Simulation summary

Crystal & Symmetry & Case & Functional & Remark & Result \\
\hline
Rb2AgCuTe2 & P-6m2 & on the lattice of K2AgCuTe2 & r2SCAN50 & - & calculated smallest direct gap 3.984 eV \\
K2LaNb5O15 & P4/mbm & -2.4% biaxial strain in the (001) plane & r2SCAN & doubtful: two programs disagree under PBEsol & hole mass (harmonic mean over directions) 3.271 m_e \\